Simulation summary

r²SCAN+rVV10 with HSE06 band edges predicts that a P-on-Se substitution in zirconium triselenide (P2<sub>1</sub>/m) (at (0.04, 0.25, 0.83), Wyckoff 2e, for the growth condition that minimizes the defect's E<sub>f</sub>) has an E<sub>f</sub>(q = +1, E<sub>F</sub> = E<sub>VBM</sub>) of 1.30 eV, an E<sub>f</sub>(q = 0, E<sub>F</sub> = E<sub>VBM</sub>) of 1.25 eV and an E<sub>f</sub>(q = -1, E<sub>F</sub> = E<sub>VBM</sub>) of 1.69 eV.
DFT-r2SCAN predicts that the (100) surface of LaAsS3 (Pna21) (ending in S (out of AsS) over As (out of AsS), La, S, S, S, S, La, AsS, AsS and La, from the bulk band edges) has an ionization energy of 5.0 eV.
r²SCAN+rVV10 gives Ca4S3 (R-3m) an atomic volume of 26 Å³ per atom.
DFT-r2SCAN predicts that RbMgCO<sub>3</sub>F(10-10) surface (P-62m) (outermost layer O, subsurface Rb) has a surface energy of 0.7 J/m2.